DFT results

NbV2W2 in R-3m | r²SCAN | nearest-neighbour W–W distance 2.64 Å | first-neighbor distance r(V–W) 2.67 Å | first-neighbor distance r(Nb–W) 2.71 Å